DFT results

| Compound | Space group | Case | Functional | Remark | Work function φ [eV] | experiment |
|---|---|---|---|---|---|---|
| RhZn | - | (110) film, about 10 Å thick | HSE06 | - | 4.86 | - |
| HfTiC₂ | - | (100) surface slab, film thickness ~10 Å, {110}-oriented with respect to the parent cubic axes | HSE06 | - | 3.49 | - |
| Au₃Ag₄ | - | (001) surface slab, ≈12 Å thick, Ag → Hg substitution at the outermost Ag sites | r2SCAN | doubtful | 4.42 | - |
| (110)-oriented MnFeNi₂ surface | No. 47 | slab thickness = 8.1 Å | PBEsol | not the ground state | 4.84 | - |
| (112̄0)-oriented Hf₂GaN surface | No. 160 | slab thickness = 9.5 Å | PBEsol | - | 3.41 | - |
| SrCu3Ge2 | C2/m | (100) surface, 21.3 Å film | PBEsol | - | 3.86 | - |
| (111)-oriented Mn₃Ir surface | No. 221 | slab thickness = 8.2 Å | r2SCAN | doubtful | 4.06 | - |
| (001)-oriented Ba₂Si surface | No. 62 | slab thickness = 5.0 Å | WC | - | 1.83 | - |
| Zr2CrZn | P4/mmm | (110) surface, 6.9 Å film | PBEsol | - | 4.23 | - |
| (100)-oriented CaHf₂Ir₂ surface | No. 139 | slab thickness = 6.6 Å | r2SCAN+SOC | - | 3.80 | - |
| (112̄0)-oriented Mo₂C surface | No. 166 | slab thickness = 7.4 Å | r2SCAN | - | 4.02 | Mo2C (phase not stated): work function = 4.74 eV |
| HfTi2Al2 | P4/mbm | (100) surface, 14.7 Å film | r2SCAN+SOC | - | 3.93 | - |
| (101)-oriented HfTa₄Si₃ surface | No. 140 | slab thickness = 4.5 Å | HSE06 | - | 4.09 | - |
| (010)-oriented CaSn₂Se₃ surface | No. 12 | slab thickness = 6.3 Å | HISS | doubtful | 4.84 | - |
| Zr₄CSb₂As | - | (112̄0) surface slab, ≈7 Å thick, Sb → Bi substitution at the outermost Sb sites | PBEsol | - | 4.00 | - |
| Ni2As | Fm-3m | (111) surface, 12.5 Å film | BLYP | - | 4.39 | - |